First-principles data

Within r²SCAN, a Ge_{Zr} center in monoclinic ZrO2 (defect charge of 0) is found to have a mean Bader charge on 4 O atoms at 1.9 Å from the defect centre of -1.31 e, a QTAIM charge of a single O atom 2.0 Å away from the defect centre of -1.33 e, a QTAIM charge of a single O atom 2.2 Å away from the defect centre of -1.33 e, a QTAIM charge of a single O atom 2.9 Å away from the defect centre of -1.30 e, a QTAIM charge of a single Zr atom 3.2 Å away from the defect centre of 2.66 e and a QTAIM charge of a single Zr atom 3.3 Å away from the defect centre of 2.67 e.

Mn replacing Si at a (110) twin boundary in NiSi (MnP-type) (GB solute coverage = 1.47 atoms nm⁻²) was studied in GGA-PBEsol (remark: not checked against measurements), where its segregation energy at the most favourable site relative to the corresponding bulk NiSi site, negative if bound equals -0.81 eV.

Within r2SCAN+rVV10, a wurtzite-type Al0.67Sc0.33N(0001) capacitor with Ti-terminated TiN(111) electrodes at zero bias (abrupt-interface single-domain slab with 12 cation planes, minority cations forming ordered zigzag chains, film lattice imposed in plane on NaCl-structure TiN, polarization directed toward higher plane numbers) (remark: not checked against measurements; the electrode is strained by up to 5.6%) is found to have an out-of-plane polar cation–anion displacement in cation layer 1 of 0.62 Å, an out-of-plane polar cation–anion displacement in cation layer 2 of 0.52 Å, an out-of-plane polar cation–anion displacement in cation layer 3 of 0.52 Å, an out-of-plane polar cation–anion displacement in cation layer 4 of 0.53 Å, an out-of-plane polar cation–anion displacement in cation layer 5 of 0.53 Å and an out-of-plane polar cation–anion displacement in cation layer 6 of 0.53 Å.

the gas-phase dissociative electron attachment e⁻ + GaCl2(StBu) → GaCl(StBu)⁻ + Cl was studied in PBE0-D3(BJ)//ωB97X-D3(BJ) (remark: not checked against measurements), where its thermodynamic threshold (T = 0 K) equals 1.68 eV.